Formula; System; Functional; Remark; Result
Cl-covered Si(110); reaction SiCl2(g) + Cl* → SiCl3* (insertion in a surface bond) at a surface Si atom, 1.25 nm² cell; r2SCAN+rVV10; "not checked against measurements; includes the strain of a crowded layer"; "Ea from the adsorbed state 1.17 eV; transition-state energy relative to the separated reactants 0.83 eV; ΔE‡_rev 1.79 eV; Ea,overall (largest energy increase from any state to a later one) 1.17 eV"
α-cristobalite SiO₂(101) terminated by 4.9 non-geminal single silanol groups per nm²; "reaction O-SiMe2(NMe2)* + N2H4 → O-SiMe2(NHNH2)* + HNMe2 (co-reactant's ligand exchange; following O-H* + SiMe2(NMe2)2 → O-SiMe2(NMe2)* + HNMe2; the grafted Si is bonded to one O of the surface), 1.63 nm² supercell"; ωB97M-V//r2SCAN+rVV10; "r2SCAN+rVV10 missed its lab check on barriers; a higher saddle may lie on the way"; "Ea from the adsorbed state 1.31 eV; transition-state energy relative to the separated reactants 0.52 eV; Ea,rev (from adsorbed products) 0.67 eV"